formula, symmetry, case, functional, remark, result
AlN, -, "Si-for-N substitution, net spin 3 μB at charge +2 and 2 μB at charge +1", DD-r2SCAN + one-dimensional multiphonon theory with HSE06 coupling, "the spin is unsure; such values missed their lab check badly, and real capture can be far faster", direct multiphonon capture cross-section at 300 K (hole capture at charge +1) 1e-24 cm²
Si, -, "Li interstitial next to a Si vacancy, net spin 3 μB at charge 0 and 2 μB at charge -1", DD-r2SCAN + one-dimensional multiphonon theory with HSE06 coupling, "the spin is unsure; the carrier changes its orbital on the way; from an extrapolated curve; other routes probably dominate; such values missed their lab check badly, and real capture can be far faster", direct multiphonon capture cross-section at 300 K (hole capture at charge -1) 5.8e-23 cm²
monoclinic HfO2, P21/c, "Bi on Hf's site, net spin 0 μB at charge +1 and 1 μB at charge 0", r2SCAN + one-dimensional multiphonon theory with HSE06 coupling, "one charge is never the lowest (negative U); other routes probably dominate; such values missed their lab check badly, and real capture can be far faster", direct multiphonon capture cross-section at 300 K (electron capture at charge +1) 8.1e-23 cm²
beta-Ga2O3, "C2/m, #12", "Te-for-O substitution, on the O site with 3 Ga neighbours at a mean 1.91 Å, net spin 1 μB at charge +1 and 0 μB at charge 0", HSE06 + one-dimensional multiphonon theory, "one charge is never the lowest (negative U); other routes probably dominate; depends on where the coupling is taken; such values missed their lab check badly, and real capture can be far faster", direct multiphonon capture cross-section at 300 K (electron capture at charge +1) 1e-17 cm²; direct multiphonon capture cross-section at 150 K (electron capture at charge +1) 2.9e-18 cm²; direct multiphonon capture cross-section at 450 K (electron capture at charge +1) 3e-17 cm²; direct multiphonon capture coefficient at 300 K (electron capture at charge +1) 2.3e-10 cm³/s; activation energy of the capture cross-section near 300 K (electron capture at charge +1) 0.06 eV
alpha-quartz O2Si, "P3_221, #154", "P-for-Si substitution, net spin 1 μB at charge 0 and 0 μB at charge -1, in a metastable form at charge 0", HSE06 + one-dimensional multiphonon theory, "one charge is never the lowest (negative U); one vibration describes it poorly; other routes probably dominate; depends on where the coupling is taken; such values missed their lab check badly, and real capture can be far faster", direct multiphonon capture cross-section at 300 K (hole capture at charge -1) 3.5e-20 cm²; direct multiphonon capture cross-section at 150 K (hole capture at charge -1) 4.7e-20 cm²; direct multiphonon capture cross-section at 450 K (hole capture at charge -1) 4.7e-20 cm²; direct multiphonon capture coefficient at 300 K (hole capture at charge -1) 2e-13 cm³/s; activation energy of the capture cross-section near 300 K (hole capture at charge -1) 0.00 eV
GaN, -, "Sb-for-N substitution, net spin 1 μB at charge +1 and 0 μB at charge 0", r2SCAN + one-dimensional multiphonon theory with HSE06 coupling, "other routes probably dominate; such values missed their lab check badly, and real capture can be far faster", direct multiphonon capture cross-section at 300 K (electron capture at charge +1) 5.6e-24 cm²
Ge, -, "substitutional Ag dopant, net spin 0 μB at charge +1 and 1 μB at charge 0", DD-r2SCAN + one-dimensional multiphonon theory with HSE06 coupling, "the spin is unsure; depends on the cell's size; from an extrapolated curve; such values missed their lab check badly, and real capture can be far faster", direct multiphonon capture cross-section at 300 K (hole capture at charge 0) 4.4e-14 cm²
InGaZnO4, P2/m, "N on O's site, with its cations ordered, on the O site with 2 Ga + 2 Zn neighbours at a mean 2.03 Å, net spin 1 μB at charge 0 and 0 μB at charge -1", r2SCAN + one-dimensional multiphonon theory with HSE06 coupling, "such values missed their lab check badly, and real capture can be far faster", direct multiphonon capture cross-section at 300 K (electron capture at charge 0) 1.5e-16 cm²
AsGa, -, "vacant As site, net spin 0 μB at charge +1 and 1 μB at charge 0", r2SCAN + one-dimensional multiphonon theory with HSE06 coupling, "one charge is never the lowest (negative U); the carrier changes its orbital on the way; such values missed their lab check badly, and real capture can be far faster", direct multiphonon capture cross-section at 300 K (hole capture at charge 0) 1.9e-16 cm²
4H-CSi, -, "Au interstitial, net spin 1 μB at charge 0 and 0 μB at charge -1, in a metastable form at charge 0", DD-r2SCAN + one-dimensional multiphonon theory with HSE06 coupling, "one charge is never the lowest (negative U); such values missed their lab check badly, and real capture can be far faster", direct multiphonon capture cross-section at 300 K (electron capture at charge 0) 6.8e-17 cm²
beta-Si3N4, P63/m, "interstitial H next to interstitial O, net spin 1 μB at charge 0 and 0 μB at charge -1, in a metastable form at charge 0", HISS + one-dimensional multiphonon theory with HSE06 coupling, "one charge is never the lowest (negative U); from an extrapolated curve; near or past the s-wave limit, so it only shows fast capture; such values missed their lab check badly, and real capture can be far faster", direct multiphonon capture cross-section at 300 K (hole capture at charge -1) 1.8e-13 cm²
m-O2Zr, -, "Si-for-Zr substitution, net spin 1 μB at charge +1 and 0 μB at charge 0, in a metastable form at charge +1", HSE06 + one-dimensional multiphonon theory, "the host also self-traps holes; from an extrapolated curve; near or past the s-wave limit, so it only shows fast capture; such values missed their lab check badly, and real capture can be far faster", direct multiphonon capture cross-section at 300 K (hole capture at charge 0) 5.5e-15 cm²; direct multiphonon capture cross-section at 150 K (hole capture at charge 0) 5.6e-15 cm²; direct multiphonon capture cross-section at 450 K (hole capture at charge 0) 5.6e-15 cm²; direct multiphonon capture coefficient at 300 K (hole capture at charge 0) 3.5e-08 cm³/s; activation energy of the capture cross-section near 300 K (hole capture at charge 0) 0.00 eV